LAK on r2SCAN geometries run on a-InGaZnO4 (cooling rate 3 K/ps), Ga atom (neighbours O at 1.87, 1.89 and 1.91 Å; H at 1.56 Å; nearest metal In at 2.91 Å; 1.53 Å from the defect) at an O vacancy holding one H (charge +1; as H on metal; the missing O was bonded to 1 Ga and 2 Zn; nearest metals Ga at 1.5 Å, Zn at 2.0 Å, Zn at 2.6 Å, Ga at 2.9 Å and Ga at 2.9 Å) (remark: such values missed their lab check; a learned potential made the glass; includes a lasting rearrangement of the glass; the sign means little, as η is near 1) finished: ⁷¹Ga quadrupole coupling constant (C_Q) = 21.6 MHz, EFG asymmetry parameter η = 0.90